Computed values

PBEsol run on HfZrV10 (space group C2/m), +0.8% biaxial strain in the (001) plane finished: lowest optical phonon at the zone centre (negative if imaginary) = -89.25 cm⁻¹
SevenNet-0 (machine-learned potential) run on trigonal BaSi2 (space group P-3m1), -0.75% biaxial strain in the (10-10) plane finished: lowest optical phonon at the zone centre (negative if imaginary) = 61.50 cm⁻¹